r2SCAN meta-GGA predicts that an O vacancy (charge +1; the missing O was bonded to 1 In, 1 Ga and 1 Zn; nearest metals Zn at 1.9 Å, In at 2.1 Å, Ga at 2.1 Å, Ga at 3.1 Å and Zn at 3.7 Å) in amorphous InGaZnO4 of low density (4.75 g/cm³) (remark: not checked against measurements; a learned potential made the glass; this form is never the stable one in HSE06) has a standard deviation of the whole ESR pattern from In, Ga and H hyperfine splittings of 484.7 mT, a standard deviation of the whole ESR pattern from In, Ga and H hyperfine splittings (without the nucleus that adds most) of 7.0 mT and a participation ratio of the spin (as a share of a cell of about 170 atoms) of 0.034.
transition-state theory on optB88-vdW//r2SCAN+rVV10 predicts that the reaction SiMe3(NMe2) → C5H14NSi* + H* (by C-H scission, with the H going to the surface's Cl; SiMe3(NMe2) = (dimethylamino)trimethylsilane) on Cu(100), with half a layer of Cl in fourfold hollows (c(2×2)) (A = 1.01 nm², P = 10 Pa) (remark: r2SCAN+rVV10 missed its lab check on sticking probabilities; with estimated vibrations) has a log10 of the rate constant of the reaction from the adsorbed state in s⁻¹ (250 °C) of -5.8.
r2SCAN+rVV10 gives the reaction Si-O + HCl → Si-Cl + H-O of one molecule with one Si-O bond in amorphous Si2N2O (at one 1.63 Å bond picked for a low transition state and for a low product, with the attacked Si bonded to 3 O and 1 N, and the leaving O to 2 Si at an angle of 120° to the bond) (remark: this method missed its lab check on reaction energies; a learned potential made the glass; the attacked bond doesn't fully break) a reaction energy (from the free gas and the empty glass, negative if favourable) of -0.33 eV.
CCSD(T)//ωB97X-D3(BJ) predicts that dissociative ionization of gaseous Si(SiCl3)Cl2 to SiCl2⁺ + SiCl3 + 2e⁻ by electron impact (remark: not checked against measurements) has a thermochemical threshold energy at 0 K of 11.16 eV.
r2SCAN + spin-orbit coupling gives YRu2Si2 in I4/mmm (r2SCAN-relaxed structure) a ballistic conductance per area (across the (001) plane) of 0.666 ×10¹⁵ S/m², a ballistic conductance per area (across the (100) plane) of 0.510 ×10¹⁵ S/m², a ballistic conductance per area (across the (110) plane) of 0.486 ×10¹⁵ S/m², a ballistic conductance per area (across the (101) plane) of 0.540 ×10¹⁵ S/m² and a ballistic conductance per area (across the (111) plane) of 0.491 ×10¹⁵ S/m².
DFT (PBEsol) gives SrHfO3 with the perovskite structure (P21/c phase, (111) film, biaxial strain of -2%) (remark: not checked against measurements) a lowest zone-center optical phonon (20-atom cell, no LO-TO splitting) of 87 cm-1 and a highest zone-center optical phonon (20-atom cell, no LO-TO splitting) of 830 cm-1.
r2SCAN on HSE06 geometries predicts that Si on Hf's site next to interstitial N in monoclinic HfO2 in P21/c (charge 0, spin 1/2, about C1 symmetry, nucleus: Hf with 7 O at 2.00 to 2.19 Å, 3.07 Å from the atom with the most spin) (remark: this charge is never the stable one; the isotropic part lacks core polarization) has an isotropic ¹⁷⁷Hf hyperfine coupling a of 19.5 MHz and an axial ¹⁷⁷Hf hyperfine coupling b (A∥ = a + 2b) of 2.44 MHz.
LAK on r2SCAN geometries predicts that a Zn atom (bonded to 4 O; to 5 O without the defect; 3.99 Å from the defect) at interstitial H (charge -1; as H on metal; nearest metals Zn at 1.9 Å, In at 2.0 Å, In at 2.2 Å, Zn at 3.2 Å and Ga at 3.3 Å) in a-In–Ga–Zn–O with cation ratio In:Ga:Zn = 5:1:6 (remark: such values missed their lab check; a learned potential made the glass; usually not the lowest form at this charge) has a quadrupole coupling C_Q of ⁶⁷Zn of -23.0 MHz.
RPBE//rev-vdW-DF2 predicts that the reaction Ru(C6H6)* + O* → Ru* + cyclo[CH(O)CHCHCHCHCH]* on Ru(10-11) (remark: this method puts whole depositions too far uphill) has a reaction energy (each species adsorbed separately) of 0.72 eV.
B2GP-PLYP-D3(BJ)//ωB97X-D3(BJ) gives the gas-phase dissociation Zr(NH2)(NMe2) → Zr(NMe2) + NH2 (remark: not checked against measurements; a ground state's spin is unsure) a bond dissociation energy at 0 K of 4.25 eV.
ωB97X-D3(BJ) gives gaseous YCl3(NH3)⁻ (doublet, anion of: amminetrichloroyttrium) a Hirshfeld charge on the Y atom of 0.13 e, a Hirshfeld charge on each Cl atom of -0.41 e, a Hirshfeld charge on the ammine ligand of 0.10 e, a Hirshfeld spin population on the Y atom of 0.83, a Hirshfeld spin population on each Cl atom of 0.02 and a Hirshfeld spin population on the ammine ligand of 0.12.
r2SCAN+rVV10 gives the band of the symmetric Si-H stretch of SiH2 bonded to two Si (one mode per cell) at the reacting site before the step SiH2* → Si* + H2(g) (bridging the two atoms of one dimer (Si and Si)) on otherwise bare Si(001)-2×1 (simulation cell of 2.4 nm²) (remark: not checked against measurements; this method's intensities are noisy on Si and Ge, and weak ones by twofold or more) an infrared intensity (per cell, field normal to the surface) of 40 km/mol.
r2SCAN meta-GGA gives an La atom dissolved interstitially in amorphous SiO2 (for q = +2, averaged over cells with only the lowest-energy site of each counted) (remark: this method missed its lab check; a learned potential made the glass; charge or spin leaves the guest in some cells) a distance from La to its nearest atom of 2.23 Å.
r2SCAN+rVV10 predicts that Hf0.5Zr0.5O2:Sb (Pca2₁, 12.5% cation-site substitution, 3.12% of O sites vacant for charge balance) (no applied stress, one quasirandom Hf14Zr14Sb4O62 supercell, single-domain homogeneous reversal by way of the T phase (P4_2/nmc)) has a volume per cation site (at the transition state) of 34.26 Å³ and a calculated band gap (at the transition state) of 2.6 eV.
r2SCAN meta-GGA gives an O atom (bonded to 2 In, 1 Ga and 1 Zn; 3.77 Å from the defect) at interstitial H (charge +1; as a hydroxyl; nearest metals Ga at 2.3 Å, Ga at 2.3 Å, Zn at 2.7 Å, In at 2.8 Å and Zn at 3.0 Å) in a-In–Ga–Zn–O with cation ratio In:Ga:Zn = 2:1:2 (remark: such values missed their lab check; a learned potential made the glass; the sign means little, as η is near 1) a quadrupole coupling C_Q of ¹⁷O of -2.29 MHz and a field-gradient asymmetry η of 0.99.
rev-vdW-DF2//r2SCAN+rVV10 gives MeSH adsorbed on amorphous SiO2 with 4.1 OH per nm² (coverage 0.69 × 10¹⁴ cm⁻², molecular state) (remark: the same calculation in r2SCAN+rVV10 missed its lab check; one small patch, and a learned potential made the glass; the surface is metastable, as it has a lower form) an adsorption energy (negative if bound) of -0.64 eV.
DFT (PBEsol) gives interstitial O atom in a symmetric W(110)/amorphous Al2O3/W(110) structure (depth in electrode 3.5 Å (from interface 1), sheet density 8.8×10¹³ cm⁻²) (remark: one site in one model; only its sign was checked against measurements) a shift of the electron barrier (positive if the effective work function rises) of -0.01 eV.
RPBE predicts that Al replacing Si (Al_Si) in TiSi2 in Cmcm (Si (4c), 1NN: Si, 2.38 Å) (remark: not checked against measurements) has a formation energy relative to that of Al's most stable site (extreme Ti-rich limit, where a native defect costs no energy) of 0.15 eV, a formation energy relative to that of Al's most stable site (extreme Si-rich limit, where a native defect costs no energy) of 0.15 eV and a formation energy relative to that of Al's most stable site (chemical potentials midway between their two extremes) of 0.15 eV.
PBEsol on HSE06 geometries predicts that the model's only O atom bonded to two In, one Al and one Ga in the amorphous In3GaZn2O8 in a stack of amorphous Al2O3 on amorphous In3GaZn2O8 (remark: atoms' shifts narrowly missed their lab check; one small model of the interface) has an initial-state O 1s binding-energy shift (relative to the mean line inside the amorphous In3GaZn2O8) of -0.06 eV.
DFT (PBEsol) gives wurtzite GaN alloyed with La at 16.7% of the cation sites ((0001) thin film, in-plane biaxial strain +2%, one Ga40La8N48 quasirandom supercell, homogeneous ferroelectric switching along the path through the planar h-BN-like configuration) (remark: the same calculation in r2SCAN+rVV10 missed its lab check; real films switch at far lower fields) an intrinsic coercive field from the path's steepest slope (forward) of 31.9 MV/cm and an intrinsic coercive field from the path's steepest slope (backward) of 32.3 MV/cm.
r2SCAN+rVV10 predicts that monolayer H-MoSTe (S-Mo-Te from bottom to top) on monolayer MoSe2 with AbA CaC stacking (stacking notation starts at the bottom, capitals mark anions, common in-plane lattice imposed on the layers) (remark: not checked against measurements) has an energy relative to AbA BcB stacking of 6.87 meV per unit cell, an interlayer spacing between the facing atomic planes of 3.143 Å, an electrostatic potential step (vacuum above minus below) of 1504.5 mV, an interlayer shear mode of rigid layers of 16.1 cm-1, an interlayer breathing mode of rigid layers of 29.5 cm-1 and an electron transfer from the lower layer to the upper of 0.99 ×10¹² cm⁻².
B3LYP-D4/C-PCM predicts that the 1st TS of Y-O scission in Y2O3 wet etching (etchant HCl, water solvent, cluster model YF2(H2O)-OY(OH)2(H2O)) (3 further explicit waters, etchant at 1 mol/L, its parts already together, a path on which the metal first binds the new group; at this point: Y-Cl forms) has a Y-O distance (bond to the leaving group) of 2.282 Å, a magnitude of the imaginary frequency of 65 cm-1, a Y-Cl distance (forming bond) of 3.393 Å and an angle between the forming bond and the bond to the leaving group of 77 degrees.
transition-state theory on rev-vdW-DF2//r2SCAN+rVV10 predicts that bis(cyclopentadienyl)dihydridomolybdenum adsorbed on amorphous Si3N4 surface with 4.3 NH2 nm⁻² and 4.3 NH nm⁻² (A = 1.16 nm², P = 10 Pa) (remark: not checked against measurements; one patch of a glass that a learned potential made; the slab has a lower form) has a log10 of the equilibrium fractional coverage by the intact molecule, ignoring reactions (250 °C) of -6.8.
r2SCAN+rVV10 predicts that H2Se adsorbed on bare Rh(111) (coverage 1.01 per nm², intact) (remark: at best metastable, as a reacted form is lower in r2SCAN+rVV10) has a net Bader charge on the adsorbate of 0.23 e and a work function change on adsorption of -0.70 eV.
HSE06 (relaxed in HSE06) + transition-state theory with r2SCAN prefactors predicts that an O vacancy that has trapped two H in amorphous In–Ga–Zn oxide of composition In:Ga:Zn = 2:3:1 (averaged over sites) (remark: a learned potential made the glass; not checked against measurements; in r2SCAN it would probably ionise first at some sites) has a log10 of the lowest-barrier hop's rate per second (charge 0, H moves among the metals, at 100 °C) of -2.4, a log10 of the lowest-barrier hop's rate per second (charge 0, H moves among the metals, at 250 °C) of 1.9 and a log10 of the lowest-barrier hop's rate per second (charge 0, H moves among the metals, at 400 °C) of 4.4.
r2SCAN with HSE06 band edges predicts that interstitial Ru in rutile TiO2 in P42/mnm (in the growth that favours it most, with chemical potentials relative to the elements of 0 eV for Ru) (remark: a lower state may be missing; not checked against measurements) has a formation energy with Fermi level at valence band top (charge +4) of -6.35 eV, a formation energy with Fermi level at valence band top (charge +3) of -4.71 eV, a formation energy with Fermi level at valence band top (charge +2) of -2.96 eV and a formation energy with Fermi level in mid gap of 0.36 eV.
r2SCAN-D4//ωB97X-D3(BJ) gives an intermediate of the gas-phase reaction MoOCl4 + Si(OSiH3)3 → MoCl4 + Si(O)(OSiH3)3 (doublet, with both the old and the new bonds; second reactant: a molecular model of an E′ centre, which is a threefold Si with an unpaired electron; surface modeled: silica) (remark: not checked against measurements) an enthalpy at 298 K relative to the separated reactants of -306.4 kJ/mol.
r2SCAN+rVV10 predicts that an inhibitor layer of butanethiol (bound by BuSH → C4H9S* + ½ H2) on Co (0001), bare (supercell area 1.47 nm², surface density 0.7 molecules per nm²) has a work function of 4.37 eV.
LAK on r2SCAN geometries predicts that an O atom (bonded to 4 Ga; 3.13 Å from the defect) at interstitial H (charge +1; as a hydroxyl; nearest metals Ga at 2.5 Å, Zn at 2.6 Å, Ga at 2.8 Å, Ga at 3.4 Å and Zn at 3.5 Å) in amorphous oxide of Ga and Zn in the atomic ratio 5:1 (remark: such values missed their lab check; a learned potential made the glass; includes a lasting rearrangement of the glass) has a quadrupole coupling C_Q of ¹⁷O of -1.22 MHz.
HSE06 hybrid DFT predicts that wurtzite ZnO alloyed with Mg at 25% of the cation sites (σ = 0, single SQS configuration, Zn36Mg12O48) (remark: not checked against measurements) has a static permittivity perpendicular to c (at fixed strain) of 7.30 and a static permittivity along c (at fixed strain) of 8.29.
r2SCAN+rVV10 predicts that an isolated Ir atom on W(110) with a (2×1) O superstructure (1/2 ML, triply coordinated hollow sites) (remark: this method missed its lab check on barriers) has a hopping diffusion barrier in the easiest direction of 1.296 eV and a hopping diffusion barrier in the second easiest direction of 2.574 eV.
r2SCAN with half a core hole predicts that an O atom (neighbours Ga at 1.87 Å (which has 5 O), In at 2.18 Å (5 O), In at 2.25 Å (6 O), In at 2.30 Å (5 O)) in amorphous In-Ga-Zn oxide (In:Ga:Zn = 3:1:1) (defect-free, quenched sample 3, 1 eV broadening, energy scale calibrated to ZnO's measured peak) (remark: not checked against measurements; a learned potential made the glass) has a peak cross-section of the O K-edge absorption (1st of 3 peaks) of 1.10 Mb, a peak cross-section of the O K-edge absorption (2nd of 3 peaks) of 1.16 Mb and a peak cross-section of the O K-edge absorption (3rd of 3 peaks) of 0.40 Mb.